cubic LuHfFe$_4$ (space group No. 216)
functional: DFT (r2SCAN)
net spin moment: 1.2 μB/atom

rhombohedral RbBiO$_2$ (space group No. 166)
functional: hybrid DFT (HSE06)
calculated electronic band gap: 1.7 eV

NaMnGe2O6 (space group C2/c)
functional: DFT (PBEsol)
net spin moment: 0.0 μB/atom

monoclinic BaBeSi$_2$O$_6$ (space group No. 4)
functional: DFT (r2SCAN)
theoretical density: 4.09 g/cm³
cohesive energy: 6.36 eV per atom

orthorhombic VN$_2$Br$_2$ (space group No. 71)
functional: r2SCAN+rVV10
maximum on-site magnetic moment: 1.82 Bohr magnetons
magnetization: 0.00 T
energy of the lowest non-ferromagnetic order relative to the ferromagnetic state: -131 meV per magnetic atom

BaSrNF (space group R3m)
functional: DFT (r2SCAN)
calculated E$_g$^dir: 1.84 eV

rhombohedral Ba$_2$Ca$_3$Fe$_2$H$_{13}$ (space group No. 160)
functional: DFT (r2SCAN)
formation energy per atom: -0.5 eV per atom

monoclinic U$_3$Pt$_3$Ga$_8$ (space group No. 12)
functional: DFT (r2SCAN)
theoretical density: 11.92 g/cm³
energy relative to the most stable decomposition products: 34 meV/atom
cohesive energy: 4.65 eV per atom
density of states at the Fermi energy: 0.42 per eV per atom

montroseite vanadium oxyhydroxide
functional: r2SCAN+U+rVV10
volume per atom: 9 Å^3/atom

orthorhombic barium ferrate (space group No. 62)
functional: DFT (r2SCAN)
theoretical density: 4.69 g/cm³
energy relative to the most stable decomposition products: -12 meV/atom
cohesive energy: 4.91 eV per atom

trigonal zirconium phosphite (space group No. 164)
functional: hybrid DFT (HSE06)
calculated E$_g$^dir: 6.07 eV

K2CuBN2 (space group I4/mmm)
functional: DFT (r2SCAN)
calculated E$_g$^dir: 1.68 eV